DFT results

We ran r2SCAN on CaPdZn (Pnma) and found that its mean atomic volume is 19.9 Å³ per atom.

When RbCrF6 (R-3) is calculated with r2SCAN+U, the crystal density is 3.49 g/cm³ and the energy relative to the most stable decomposition products is -53 meV per atom.

We ran r2SCAN+rVV10 on Ca2BiO2(AsO4) (Cmc21) and found that its crystal density is 5.29 g/cm³, its energy relative to the most stable decomposition products is -31 meV per atom and its energy of cohesion is 5.05 eV atom⁻¹.

We ran r2SCAN on Ti₆GaC₃ (#11) (remark: the magnetic order is undecided) and found that its maximum atomic magnetic moment μ_max is 0.09 μ_B, its saturation magnetic polarisation J_s is 0.04 T and its magnitude of the spin polarisation of the Fermi-level density of states is 8 %.